Compound	Symmetry	System	Functional	Remark	Result
CrLi2Cl4	C2/c	potassium dopant on a lithium site (6-fold site), substitution level 1/8	ωB97X	not the ground state	computed energy gap between occupied and unoccupied states 8.887 eV; net spin magnetization integrated over the cell 16 Bohr magnetons; largest atomic spin magnetic moment 3.693 Bohr magnetons
Hg3SSeTe	Imm2	arsenic dopant on a sulfur site, substitution level 1/5	HSE06 hybrid DFT	-	computed energy gap between occupied and unoccupied states 0.000 eV
Hg2Cd2S3Te	Pm	gallium dopant on a mercury site (next to 3 S and 1 Te), substitution level 1/8	PBEsol+D3(BJ)	-	computed energy gap between occupied and unoccupied states 0.000 eV
silver tetracyanoborate	P-43m	aluminum dopant on a carbon site, substitution level 1/16	DD-RSH-CAM	-	computed energy gap between occupied and unoccupied states 4.986 eV; net spin magnetization integrated over the cell 1 Bohr magnetons; largest atomic spin magnetic moment 0.731 Bohr magnetons
magnesium tetraboride	Pnma	nickel dopant on a boron site (4-fold site), substitution level 1/32	HSE06 hybrid DFT	-	computed energy gap between occupied and unoccupied states 0.000 eV
VBaKF6	P3m1	neutral fluorine vacancy (site 2 of 2), 27-atom simulation cell	HSE06 hybrid DFT	-	computed energy gap between occupied and unoccupied states 0.358 eV; net spin magnetization integrated over the cell 7 Bohr magnetons; largest atomic spin magnetic moment 2.247 Bohr magnetons
Ba3Sr3As4P2	P-62m	Y substituting for Ba, 1 in 9	SOGGA	-	computed energy gap between occupied and unoccupied states 0.000 eV
ZnHg2STe2	I-4m2	chlorine dopant on a sulfur site, substitution level 1/5	DFT-LDA	-	computed energy gap between occupied and unoccupied states 0.000 eV
ordered In0.625Ga0.375As	Pmm2	tin dopant on an arsenic site (site 1 of 6), substitution level 1/16	HSE06 hybrid DFT	-	computed energy gap between occupied and unoccupied states 0.000 eV
Nb3Te5	P1	neutral Te vacancy (site 8 of 10), 32-atom cell	revTPSS	-	computed energy gap between occupied and unoccupied states 0.000 eV
Hg2SSe	I-42d	Bi substituting for Se, 1 in 10	AM05	-	computed energy gap between occupied and unoccupied states 0.000 eV
ordered InAs0.75Sb0.25	I-42m	neutral antimony vacancy, 32-atom simulation cell	rMS-RPBEl	-	computed energy gap between occupied and unoccupied states 0.000 eV
Sr6PdNi	P-31c	-	vdW-DF3-opt2	-	computed energy gap between occupied and unoccupied states 0.000 eV
gold(III) phosphate	C2/c	-	HSE06 hybrid DFT	-	computed energy gap between occupied and unoccupied states 3.611 eV
Ir5Sc4Y	P4/mmm	hafnium dopant on a scandium site (8-fold site), substitution level 1/16	HSE06 hybrid DFT	-	computed energy gap between occupied and unoccupied states 0.000 eV
ZnY4Se3	Pm-3m	-	mBJ	-	computed energy gap between occupied and unoccupied states 0.000 eV
B4PAsSb2	I-42m	neutral boron vacancy, 32-atom simulation cell	MS0	doubtful: the moment doesn't fit the electron count, so bands are partly filled on this k-mesh	computed energy gap between occupied and unoccupied states 0.000 eV
CaSrSi	P31m	neutral nitrogen interstitial defect, 27-atom simulation cell	r2SCAN meta-GGA	-	computed energy gap between occupied and unoccupied states 0.000 eV
hexagonal tungsten silicide	-	tellurium dopant on a tungsten site, substitution level 1/9	HSE06 hybrid DFT	-	computed energy gap between occupied and unoccupied states 0.000 eV
RuCuAl	F-43m	Mo substituting for Ru, 6.25% Mo	TM	-	computed energy gap between occupied and unoccupied states 0.000 eV
Ga2In5P3Sb4	Cm	silicon dopant on an indium site (site 3 of 5), substitution level 1/15	HSE06 hybrid DFT	-	computed energy gap between occupied and unoccupied states 0.000 eV
Zn3CdS2Te2	Cm	gallium dopant on a zinc site (site 6 of 6), substitution level 1/12	r²SCAN+D3(BJ)-ATM	doubtful: the moment doesn't fit the electron count, so bands are partly filled on this k-mesh	computed energy gap between occupied and unoccupied states 0.000 eV
SrCsSbBr6	P312	neutral antisite antimony on the bromine sublattice, 27-atom simulation cell	GGA-PBEsol	-	computed energy gap between occupied and unoccupied states 0.954 eV
Cu2NaK3As2	Pm	neutral arsenic vacancy (9-fold site), 32-atom simulation cell	SCAN0	-	computed energy gap between occupied and unoccupied states 1.403 eV; net spin magnetization integrated over the cell 1 Bohr magnetons; largest atomic spin magnetic moment 0.026 Bohr magnetons
magnesium aluminium oxide spinel	Fd-3m	titanium dopant on an aluminum site, substitution level 1/16	LC-ωPBE	-	computed energy gap between occupied and unoccupied states 9.052 eV; net spin magnetization integrated over the cell 1 Bohr magnetons; largest atomic spin magnetic moment 0.772 Bohr magnetons
rutile SnO2	P42/mnm	Rh substituting for Sn, 1 in 16	r2SCAN meta-GGA	-	computed energy gap between occupied and unoccupied states 0.544 eV
ZnSrB2O5	C2	neutral interstitial boron, 27-atom simulation cell	HSE06 hybrid DFT	-	computed energy gap between occupied and unoccupied states 1.715 eV; net spin magnetization integrated over the cell 1 Bohr magnetons; largest atomic spin magnetic moment 0.255 Bohr magnetons
GaSc3Y2N6	C2/m	neutral scandium vacancy (site 2 of 2), 36-atom simulation cell	HSE06 hybrid DFT	-	computed energy gap between occupied and unoccupied states 0.000 eV
ordered Hf0.8Ti0.2Se2	P-3m1	-	DFT-LDA	-	computed energy gap between occupied and unoccupied states 0.000 eV
rhombohedral LaGaO3	R-3c	V substituting for La, 1 in 6	PBE0	-	computed energy gap between occupied and unoccupied states 4.035 eV; net spin magnetization integrated over the cell 2 Bohr magnetons; largest atomic spin magnetic moment 1.618 Bohr magnetons
Chevrel-phase Mo3Se4	-	nitrogen dopant on a selenium site (3-fold site), substitution level 1/16	GFN1-xTB (tight binding)	-	computed energy gap between occupied and unoccupied states 0.000 eV
AgAsS	Pnma	-	r2SCAN meta-GGA	-	computed energy gap between occupied and unoccupied states 0.090 eV